First-principles data

[HSE06] model 2 of the a-SiO2/a-InGaZnO4 interface with a nearby O vacancy and added S, 2.3 Å into the amorphous InGaZnO4 from interface 1 (remark: one site in one model; one charge is only metastable; the glass itself may hold the carrier; includes a wider rearrangement of the stack; this method missed its lab check): (+2/+1) charge transition level above the a-InGaZnO4 VBM = 2.67 eV
[r²SCAN] V_O with added N near the a-Al2O3/a-InGaZnO4 interface, 6.4 Å into the amorphous InGaZnO4 from interface 1 (remark: one site in one model; one charge is only metastable; the glass itself may hold the carrier; includes a wider rearrangement of the stack; its depth differs with its charge; the same calculation in HSE06 missed its lab check): (+2/+1) charge transition level above the a-InGaZnO4 VBM = 1.58 eV, (+1/0) charge transition level above the a-InGaZnO4 VBM = 1.93 eV